Calculated properties

(3-aminopropyl)triethoxysilane adsorbed on methylated a-SiO2 representing SiOCH, with surface densities of 2.8 nm⁻² for Si-CH3 and 1.4 nm⁻² for OH (1.45 nm² cell) was studied in r2SCAN+rVV10 (remark: one patch of a glass that a learned potential made; the slab may have a lower form), where its change in surface dipole moment per simulation cell upon adsorption (positive when its positive end faces outward) equals 0.58 e Å, its ZPVE contribution to the adsorption energy equals 0.12 eV and its ΔS_ads^harm at 250 °C, 1 bar equals -247 J/(mol K).